crystal; case; theory; remark; result
wurtzite ZnO(10-10) (initially clean) at a coverage of 6.0 HF/nm²; reaction HF(g) → HF(surface, split or whole), 1.34 nm² slab cell; rev-vdW-DF2//r2SCAN+rVV10; "not checked against measurements; a rebuilt layer, which a real surface needn't reach"; "mean energy of reaction for building up this coverage from zero -1.40 eV; incremental reaction energy, averaged from 4.5 per nm² up to this coverage -1.17 eV"
initially bare Ni(110), after adsorbing 1.5 H per nm²; reaction H(g) → H(surface), 0.68 nm² cell; RPBE//r2SCAN+rVV10; "r2SCAN+rVV10 missed its lab check; its electronic state is in doubt"; mean energy of reaction for building up this coverage from zero -2.42 eV
bare Ru(0001) following oxygen adsorption, 11.9 × 10¹⁴ cm⁻² O added; reaction H2O(g) → O(surface) + H2(g), 0.76 nm² slab cell; r2SCAN+rVV10; this method missed its lab check; mean energy of reaction for building up this coverage from zero -0.20 eV
initially bare β-Si3N4(10-10) surface after substitution of 3 Cl for each of 3.0 N atoms per nm²; reaction N(surface) + 3/2 Cl2(g) → 3 Cl(surface) + 1/2 N2(g), 1.32 nm² slab cell; RPBE//r2SCAN+rVV10; "not checked against measurements; a rebuilt layer, which a real surface needn't reach; this coverage is unstable against its neighbours, or a lower structure was missed"; mean energy of reaction for building up this coverage from zero -5.79 eV
bare Al(110) following iodine adsorption, 1.1 × 10¹⁴ cm⁻² I added; reaction 1/2 I2(g) → I(surface), 0.90 nm² slab cell; rev-vdW-DF2//r2SCAN+rVV10; r2SCAN+rVV10 missed its lab check; mean energy of reaction for building up this coverage from zero -1.59 eV
rearranged form of amorphous Ta2O5 with OH, after adsorbing 0.8 HF per nm²; reaction HF(g) → HF(surface, split or whole), 1.27 nm² cell; r2SCAN+rVV10; "not checked against measurements; one patch of a glass that a learned potential made"; mean energy of reaction for building up this coverage from zero -1.37 eV
bare Ir(111) following chlorine adsorption, 15.7 × 10¹⁴ cm⁻² Cl added; reaction HCl(g) → Cl(surface) + 1/2 H2(g), 0.76 nm² slab cell; r2SCAN+rVV10; "this method missed its lab check; a rebuilt layer, which a real surface needn't reach"; mean energy of reaction for building up this coverage from zero -0.29 eV
rearranged form of amorphous HfO2 with F, after adsorbing 0.8 HF per nm²; reaction HF(g) → HF(surface, split or whole), 1.20 nm² cell; rev-vdW-DF2//r2SCAN+rVV10; "not checked against measurements; one patch of a glass that a learned potential made"; mean energy of reaction for building up this coverage from zero -1.10 eV
initially bare In2O3(111) slab in the bixbyite structure with 1.7 O/nm² removed and 2 Cl added in place of each; reaction O(surface) + Cl2(g) → 2 Cl(surface) + 1/2 O2(g), 1.78 nm² slab cell; HSE06//r2SCAN+rVV10; not checked against measurements; mean energy of reaction for building up this coverage from zero -2.12 eV
Si(111), each top Si atom capped by one H, after adsorption of 2.6 HCl nm⁻²; reaction HCl(g) → HCl(surface, split or whole), 1.15 nm² slab cell; RPBE//r2SCAN+rVV10; "r2SCAN+rVV10 missed its lab check on metals; a rebuilt layer, which a real surface needn't reach"; "mean energy of reaction for building up this coverage from zero -0.21 eV; incremental reaction energy, averaged from 1.7 per nm² up to this coverage -0.74 eV"
initially bare (10-10) surface of AlN after replacing 3.2 N per nm² with 3 Cl each; reaction N(surface) + 3/2 Cl2(g) → 3 Cl(surface) + 1/2 N2(g), 0.93 nm² slab cell; HSE06//r2SCAN+rVV10; not checked against measurements; mean energy of reaction for building up this coverage from zero -5.59 eV
2×1-reconstructed Si0.5Ge0.5(100) surface, one H per dimer atom, after 4.9 H per square nanometre are replaced by Br; reaction H(surface) + HBr(g) → Br(surface) + H2(g), 1.23 nm² slab cell; HSE06//r2SCAN+rVV10; "r2SCAN+rVV10 missed its lab check on metals; one random arrangement of the alloy"; "mean energy of reaction for building up this coverage from zero -0.65 eV; incremental reaction energy, averaged from 3.3 per nm² up to this coverage -0.51 eV"
initially bare TiN(100), after replacing 5.6 N per nm² by 3 F each; reaction N(surface) + 3 HF(g) → 3 F(surface) + NH3(g), 0.71 nm² cell; rev-vdW-DF2//r2SCAN+rVV10; "not checked against measurements; a rebuilt layer, which a real surface needn't reach"; "mean energy of reaction for building up this coverage from zero -3.19 eV; incremental reaction energy, averaged from 2.8 per nm² up to this coverage -3.42 eV"
initially clean NiAl(110) after adsorption of 1.1 I atoms per nm²; reaction HI(g) → I(surface) + 1/2 H2(g), 0.92 nm² slab cell; RPBE//r2SCAN+rVV10; r2SCAN+rVV10 missed its lab check; mean energy of reaction for building up this coverage from zero -1.05 eV
bare Cu(111) following nitrogen adsorption, 1.5 × 10¹⁴ cm⁻² N added; reaction N(g) → N(surface), 0.66 nm² slab cell; rev-vdW-DF2//r2SCAN+rVV10; r2SCAN+rVV10 missed its lab check; mean energy of reaction for building up this coverage from zero -3.74 eV
bare Pt(111) following bromine adsorption, 15.0 × 10¹⁴ cm⁻² Br added; reaction Br(g) → Br(surface), 0.80 nm² slab cell; r2SCAN+rVV10; "this method missed its lab check; a rebuilt layer, which a real surface needn't reach; r2SCAN+rVV10's magnetism here may be an artefact"; mean energy of reaction for building up this coverage from zero -2.24 eV
initially clean RuAl(110) after adsorption of 4.0 F atoms per nm²; reaction F(g) → F(surface), 1.00 nm² slab cell; rev-vdW-DF2//r2SCAN+rVV10; "r2SCAN+rVV10 missed its lab check; a rebuilt layer, which a real surface needn't reach; r2SCAN+rVV10's magnetism here may be an artefact"; mean energy of reaction for building up this coverage from zero -4.92 eV
initially bare InP(110), after adsorbing 4.1 Cl per nm²; reaction Cl(g) → Cl(surface), 1.47 nm² cell; RPBE//r2SCAN+rVV10; "r2SCAN+rVV10 missed its lab check on metals; a rebuilt layer, which a real surface needn't reach"; mean energy of reaction for building up this coverage from zero -2.88 eV
germanium (100) surface, initially bare with p(2×2) buckled dimers, after adsorption of 6.3 × 10¹⁴ HF molecules/cm²; reaction HF(g) → HF(surface, split or whole), 1.28 nm² slab cell; HSE06//r2SCAN+rVV10; "r2SCAN+rVV10 missed its lab check on metals; a rebuilt layer, which a real surface needn't reach"; "mean energy of reaction for building up this coverage from zero -0.94 eV; incremental reaction energy, averaged from 4.7 per nm² up to this coverage -0.41 eV"
fluorinated monoclinic ZrO2(001), with 7.5 bridging F per nm², after adsorbing 5.6 HF per nm²; reaction HF(g) → HF(surface, split or whole), 1.07 nm² cell; HSE06//r2SCAN+rVV10; "not checked against measurements; a rebuilt layer, which a real surface needn't reach"; "mean energy of reaction for building up this coverage from zero -1.18 eV; incremental reaction energy, averaged from 3.7 per nm² up to this coverage -0.92 eV"
initially bare (100) surface of MgO after replacing 5.7 O per nm² with 2 Cl each; reaction O(surface) + Cl2(g) → 2 Cl(surface) + 1/2 O2(g), 1.41 nm² slab cell; r2SCAN+rVV10; "not checked against measurements; a rebuilt layer, which a real surface needn't reach"; mean energy of reaction for building up this coverage from zero -0.54 eV
initially bare amorphous Al2O3 surface at an adsorbed HCl coverage of 9.9 nm⁻²; reaction HCl(g) → HCl(surface, split or whole), 1.11 nm² slab cell; r2SCAN+rVV10; "not checked against measurements; a rebuilt layer, which a real surface needn't reach; one patch of a glass that a learned potential made"; "mean energy of reaction for building up this coverage from zero -1.12 eV; incremental reaction energy, averaged from 7.2 per nm² up to this coverage -0.59 eV"
bare Au(100) following bromine adsorption, 8.9 × 10¹⁴ cm⁻² Br added; reaction Br(g) → Br(surface), 1.34 nm² slab cell; r2SCAN+rVV10; "this method missed its lab check; a rebuilt layer, which a real surface needn't reach"; mean energy of reaction for building up this coverage from zero -2.28 eV
hydroxylated bixbyite Y2O3(111), with 3.1 bridging OH per nm², after replacing 0.5 OH per nm² by Cl; reaction OH(surface) + HCl(g) → Cl(surface) + H2O(g), 1.94 nm² slab cell; r2SCAN+rVV10; not checked against measurements; mean energy of reaction for building up this coverage from zero -1.10 eV
rearranged form of fluorinated β-Ga2O3(010), with terminal F and bridging F, after replacing 0.7 O per nm² by 2 F each; reaction O(surface) + F2(g) → 2 F(surface) + 1/2 O2(g), 1.37 nm² slab cell; RPBE//r2SCAN+rVV10; not checked against measurements; mean energy of reaction for building up this coverage from zero -3.19 eV
bare W(110) following fluorine adsorption, 28.3 × 10¹⁴ cm⁻² F added; reaction 1/2 F2(g) → F(surface), 0.85 nm² slab cell; r2SCAN+rVV10; "this method missed its lab check; a rebuilt layer, which a real surface needn't reach"; "mean energy of reaction for building up this coverage from zero -3.75 eV; incremental reaction energy, averaged from 21.2 per nm² up to this coverage -3.35 eV"
4H-SiC(0001), with one H on each top Si atom, after adsorbing 1.0 HF per nm²; reaction HF(g) → HF(surface, split or whole), 0.98 nm² slab cell; rev-vdW-DF2//r2SCAN+rVV10; "r2SCAN+rVV10 missed its lab check on metals; a rebuilt layer, which a real surface needn't reach; on the hexagonally stacked one of this polytype's two terraces"; mean energy of reaction for building up this coverage from zero 0.04 eV
bare Mo(100) following fluorine adsorption, 15.2 × 10¹⁴ cm⁻² F added; reaction HF(g) → F(surface) + 1/2 H2(g), 0.79 nm² slab cell; RPBE//r2SCAN+rVV10; "r2SCAN+rVV10 missed its lab check; r2SCAN+rVV10's magnetism here may be an artefact"; mean energy of reaction for building up this coverage from zero -0.85 eV
HCl-modified hydroxylated α-quartz SiO2(0001), starting from 9.7 geminal silanols per nm² and adsorbing 4.2 HCl per nm²; reaction HCl(g) → HCl(surface, split or whole), 1.44 nm² slab cell; (RPA+rSE)@PBEsol//r2SCAN+rVV10; not checked against measurements; mean energy of reaction for building up this coverage from zero -0.22 eV
monolayer MoS2 with 5.7 S per nm² replaced by O; reaction S(surface) + 1/2 O2(g) → O(surface) + 1/2 S2(g), 1.40 nm² slab cell; rev-vdW-DF2//r2SCAN+rVV10; not checked against measurements; mean energy of reaction for building up this coverage from zero -0.43 eV
GaN(0001) with a mixed termination of 75% Ga–OH and 25% Ga–H2O, after Cl replaces 2.9 × 10¹⁴ OH per cm²; reaction OH(surface) + HCl(g) → Cl(surface) + H2O(g), 1.05 nm² slab cell; rev-vdW-DF2//r2SCAN+rVV10; "not checked against measurements; the polar slab has an unscreened field; the starting surface has a lower form"; "mean energy of reaction for building up this coverage from zero -0.53 eV; incremental reaction energy, averaged from 1.0 per nm² up to this coverage -0.49 eV"